Ba<sub>2</sub>Cd<sub>2</sub>BiAsF<sub>2</sub> [P2<sub>1</sub>/m], superlattice with a 2 + 2 repeat; PBE; average distance from Bi to its 4 nearest neighbors: 3.013 Å; average distance from As to its 4 nearest neighbors: 2.833 Å